WO2F2 (R3c)
functional: r2SCAN+rVV10
density: 6.16 g/cm^3
energy relative to the most stable decomposition products: 35 meV per atom
atomization energy per atom: 5.78 eV atom⁻¹

CsTaN2 (I-42d)
functional: DFT (r2SCAN)
density: 6.66 g/cm^3
energy relative to the most stable decomposition products: -250 meV per atom
atomization energy per atom: 5.68 eV atom⁻¹

Cu2Ga2TeS3 (C2)
functional: DFT (r2SCAN)
density: 4.95 g/cm^3
energy relative to the most stable decomposition products: 42 meV per atom
atomization energy per atom: 3.64 eV atom⁻¹

BiHfS3Cl (Pnma)
functional: r2SCAN+rVV10
density: 5.86 g/cm^3
atomization energy per atom: 4.57 eV atom⁻¹

WZnAl2 (I4/mmm)
functional: r2SCAN+rVV10
density: 8.68 g/cm^3
energy relative to the most stable decomposition products: -21 meV per atom
atomization energy per atom: 4.54 eV atom⁻¹
DOS(EF): 0.07 per eV per atom

MgRe2Al (P4mm)
functional: DFT (PBEsol)
density: 11.62 g/cm^3
energy relative to the most stable decomposition products: 136 meV per atom
DOS(EF): 0.39 per eV per atom

Y4Th3Te12 (Cm)
functional: r2SCAN+D4
density: 6.03 g/cm^3

Zr6O11 (Pmm2)
functional: DFT (r2SCAN)
density: 5.95 g/cm^3
energy relative to the most stable decomposition products: 82 meV per atom
atomization energy per atom: 7.41 eV atom⁻¹

SrCaNi3 (P-3m1)
functional: r2SCAN+rVV10
density: 4.34 g/cm^3
energy relative to the most stable decomposition products: 43 meV per atom
atomization energy per atom: 3.82 eV atom⁻¹
DOS(EF): 0.68 per eV per atom

La7ScTi8Sb8O48 (P312)
functional: hybrid DFT (HSE06)
density: 5.46 g/cm^3
energy relative to the most stable decomposition products: 21 meV per atom

Li3VO4 (Pnma)
functional: r2SCAN+U
density: 2.63 g/cm^3
energy relative to the most stable decomposition products: 5 meV per atom

BaSr2(AsO4)2 (R-3m)
functional: DFT (r2SCAN)
density: 5.23 g/cm^3
energy relative to the most stable decomposition products: 10 meV per atom
atomization energy per atom: 5.13 eV atom⁻¹

Hf5Te6 (P-3m1)
functional: r2SCAN+rVV10
density: 10.06 g/cm^3
atomization energy per atom: 5.19 eV atom⁻¹
DOS(EF): 0.431 per eV per atom

CrTaO4 (P-421m)
functional: DFT (r2SCAN)
density: 7.57 g/cm^3
energy relative to the most stable decomposition products: 11 meV per atom
atomization energy per atom: 6.63 eV atom⁻¹

Mg32Pt17 (P-4m2)
functional: DFT (r2SCAN)
density: 7.83 g/cm^3
energy relative to the most stable decomposition products: 30 meV per atom
atomization energy per atom: 3.81 eV atom⁻¹
DOS(EF): 0.32 per eV per atom

LiCuO2 (Pnnm)
functional: DFT (r2SCAN)
density: 4.71 g/cm^3
atomization energy per atom: 4.02 eV atom⁻¹

Rb5In4I9 (P4/mmm)
functional: r2SCAN+rVV10
density: 4.79 g/cm^3
energy relative to the most stable decomposition products: 34 meV per atom
atomization energy per atom: 2.69 eV atom⁻¹

NaLaSe2 (C2/m)
functional: r2SCAN+rVV10
density: 4.76 g/cm^3
energy relative to the most stable decomposition products: 38 meV per atom
atomization energy per atom: 4.67 eV atom⁻¹

BiTi(PO4)3 (R-3)
functional: r2SCAN+U+rVV10
density: 3.94 g/cm^3
energy relative to the most stable decomposition products: 87 meV per atom

La5Ni2PtGa2Si3BrF (P3m1)
functional: r2SCAN+rVV10
density: 6.71 g/cm^3
energy relative to the most stable decomposition products: 52 meV per atom
atomization energy per atom: 5.30 eV atom⁻¹
DOS(EF): 0.43 per eV per atom

WC-type VN (P-6m2)
functional: DFT (r2SCAN)
density: 6.35 g/cm^3
energy relative to the most stable decomposition products: -187 meV per atom
atomization energy per atom: 6.07 eV atom⁻¹
DOS(EF): 0.10 per eV per atom
observed: VN (NaCl type, Fm-3m): cohesive energy = 6.34 eV per atom; VN (face-centred cubic, Fm-3m): density = 6.1 g/cm³

GeSbTe3 (R-3m), no spin
functional: r2SCAN+rVV10
density: 6.38 g/cm^3
atomization energy per atom: 2.94 eV atom⁻¹
DOS(EF): 0.528 per eV per atom

Ti8Ge15OsO48 (P1)
functional: hybrid DFT (HSE06)
density: 4.33 g/cm^3

LiCa7Te8F48 (R3m)
functional: r2SCAN0
density: 3.15 g/cm^3
energy relative to the most stable decomposition products: 121 meV per atom

GaHfV2N2 (P6_3/mmc)
functional: DFT (r2SCAN)
density: 8.60 g/cm^3
atomization energy per atom: 5.87 eV atom⁻¹
DOS(EF): 0.257 per eV per atom

Ho3Cu3AlSi2 (Amm2)
functional: DFT (r2SCAN)
density: 7.98 g/cm^3
energy relative to the most stable decomposition products: 33 meV per atom
DOS(EF): 0.36 per eV per atom

Cu4ZnGa2GeS8 (P-42m)
functional: r2SCAN+rVV10
density: 4.46 g/cm^3
energy relative to the most stable decomposition products: 10 meV per atom
atomization energy per atom: 3.94 eV atom⁻¹

Y2CdGa3Ge (Cmmm)
functional: DFT (r2SCAN)
density: 6.60 g/cm^3
energy relative to the most stable decomposition products: 141 meV per atom
atomization energy per atom: 3.61 eV atom⁻¹
DOS(EF): 0.38 per eV per atom

RbZr10O4N8 (P2_1/m)
functional: DFT (r2SCAN)
density: 6.18 g/cm^3
energy relative to the most stable decomposition products: 28 meV per atom
atomization energy per atom: 6.97 eV atom⁻¹
DOS(EF): 0.14 per eV per atom

Sm3Ni4Si4I (I-4m2)
functional: DFT (r2SCAN)
density: 6.60 g/cm^3
energy relative to the most stable decomposition products: 31 meV per atom
DOS(EF): 0.62 per eV per atom

inverse spinel MgAl2O4 (P4_122)
functional: DFT (r2SCAN)
density: 3.64 g/cm^3
energy relative to the most stable decomposition products: 20 meV per atom
atomization energy per atom: 6.13 eV atom⁻¹
observed: MgAl2O4 (Fd-3m): cohesive energy = 6.101 eV per atom; MgAl2O4 (spinel, Fd-3m): density = 3.58 g/cm³

Lu2OsAl3 (P6_3/mmc)
functional: DFT (r2SCAN)
density: 8.86 g/cm^3
energy relative to the most stable decomposition products: 170 meV per atom
atomization energy per atom: 5.07 eV atom⁻¹
DOS(EF): 0.19 per eV per atom